Calculated properties

B1 MgO in which 1 Mg atoms are replaced by Al and 1 more by Li, in 16 formula units, lowest-energy configuration found, zero stress, space group I4/mmm, pseudocubic axes with a ≤ b ≤ c by PBEsol on r2SCAN+rVV10 geometries (remark: not checked against measurements) → average Born effective charge of Al along the a axis 2.89 e, mean Born effective charge Z*_bb of Al 2.89 e, mean Z*_cc(Al) 2.74 e, average Born effective charge of O along the a axis -1.96 e, mean Born effective charge Z*_bb of O -1.96 e, mean Z*_cc(O) -1.96 e